DFT results

Task: estimate the r2SCAN meta-GGA result for AgRh3Ni3Pt2 in Cm.
Answer: density of states within about 0.4 eV of the Fermi energy 0.997 states/eV per atom, spin polarization near the Fermi level -42.67 %, largest local spin magnetic moment μ_spin 1.104 μ_B and energy relative to the composition-weighted average of AgRh3Pt5 and AgRh3Ni5 in their Fmm2 forms -33.60 meV/atom

Q: What does vdW-DF3-opt2 give for PtPd9Ag2 in P4/mmm?
A: The density of states within about 0.4 eV of the Fermi energy is 1.355 states/eV per atom.